Simulation summary

We ran HSE06 on r²SCAN geometries on an O atom (bonded to 2 In and 2 Ga; 2.50 Å from the defect) at interstitial H (charge +1; as a hydroxyl; nearest metals Zn at 2.2 Å, Ga at 2.4 Å, In at 2.7 Å, Ga at 2.8 Å and In at 2.9 Å) in amorphous InGaZnO4 (remark: such values missed their lab check; a learned potential made the glass) and found that its nuclear quadrupole coupling constant C_Q of ¹⁷O is -3.92 MHz.